Calculated properties

Formula, Symmetry, System, Functional, Result
SnGe₆Si, I4̄, -, r2SCAN0, calculated largest gap near EF 1.505 eV; calculated occupied-unoccupied gap 1.505 eV
Mg₂Zr₂Zn, -, "thin (001)-oriented layer, about 10 Å thick (on the ordered crystal's own axes), with In for the outermost Mg", HISS+SOC, work function Φ 3.77 eV